{"formula": "Bi1 Li1 O6 Si2", "sg": "C2/c", "xc": "DFT (r2SCAN)", "formation energy [eV per atom]": -2.51}
{"formula": "Zr2CoAs", "sg": "P21/m", "xc": "DFT (r2SCAN)", "bulk modulus [GPa]": 138}
{"formula": "Ga2SiTe", "sg": "I-42d", "case": "(101) surface", "xc": "HSE06, as a correction to r²SCAN+rVV10", "ionisation energy by HSE06 [eV]": 4.84, "electron affinity by HSE06 at the most stable face [eV]": 3.47}
{"formula": "As3 Sr2 Zn2", "sg": "C2/m", "xc": "DFT (r2SCAN)", "formation energy [eV per atom]": -0.96}
{"formula": "Ge3 V5(110) surface", "sg": "I4/mcm", "xc": "DFT (r2SCAN)", "surface energy [J/m²]": 2.00}
{"formula": "Dy1 Ga1 Pd1", "sg": "Pnma", "xc": "DFT (r2SCAN)", "shear modulus [GPa]": 26, "Young's modulus [GPa]": 73}
{"formula": "Ba2YFeO5", "sg": "P21/c", "xc": "DFT (r2SCAN)", "formation energy [eV per atom]": -2.90}
{"formula": "Sc2MoO6", "sg": "P321", "xc": "r²SCAN+rVV10", "electrons' distance to the next band at their edge [eV]": 0.50, "holes' least distance to the next band, among the states near their edge [eV]": 0.00, "hole mass in the lightest direction [mₑ]": 3.16, "hole mass in the heaviest direction [mₑ]": 7.73, "distance from the holes' edge to the other spin's [eV]": 0.00, "holes' distance to the next band at their edge [eV]": 0.11}